With r²SCAN, we obtain for diffusion of Ag along the boundary of a Σ7 (321)[-111] symmetric tilt bicrystal of fcc Au (remark: this method missed its lab check) a segregation energy relative to the most stable site in bulk Au (negative = favourable) of -0.01 eV.